First-principles data

* orthorhombic PtSSe [I212121]: DFT (r2SCAN) DOS near EF (about ±0.2 eV) 0.654 states/eV per atom
* cubic Mo3Mg [Pm-3n]: MS-B86bl DOS near EF (about ±0.2 eV) 0.800 states/eV per atom